We ran DFT-HSE06 on the point defect Fe_Al in 2H-AlN (charge -1, spin 2, about Cs symmetry, nucleus: Fe with 4 N at 2.02 to 2.08 Å, part of the defect and with the most spin) (remark: transition-metal guests' couplings missed their lab check; the orbital term is left out, and may be large) and found that its principal component of the ⁵⁷Fe hyperfine tensor (smallest in absolute value) is -2.62 MHz, its ⁵⁷Fe hyperfine principal value of intermediate magnitude is -19.8 MHz, its ⁵⁷Fe HFC tensor eigenvalue of greatest magnitude is -19.9 MHz and its core spin-polarisation part of the isotropic HFCC a_iso of ⁵⁷Fe is -29.3 MHz. We ran DFT-HSE06 on Fe on Hf's site in HfSiO4 in I41/amd (charge -1, spin 5/2, about D2d symmetry, nucleus: Fe with 8 O at 2.07 to 2.32 Å, part of the defect and with the most spin) (remark: transition-metal guests' couplings missed their lab check; the orbital term is left out, and may be large) and found that its principal component of the ⁵⁷Fe hyperfine tensor (smallest in absolute value) is -22.0 MHz, its ⁵⁷Fe hyperfine principal value of intermediate magnitude is -22.0 MHz, its ⁵⁷Fe HFC tensor eigenvalue of greatest magnitude is -22.5 MHz and its core spin-polarisation part of the isotropic HFCC a_iso of ⁵⁷Fe is -30.9 MHz.